DFT results

Within DFT-PBE, Hf2TaGeO8 (Pmm2) is found to have a near-Fermi-level density of states (DOS, window half-width ≈ 0.4 eV) of 0.171 states/eV per atom.
Cu2ZnSnS4 (I-4) (+4.5% shear strain between [001] and [110]) was studied in DFT-PBEsol, where its nearest-neighbor distance averaged over all atoms equals 2.303 Å, its min. Cu–1NN distance equals 2.277 Å and its largest Cu–ligand distance in the first coordination shell equals 2.285 Å.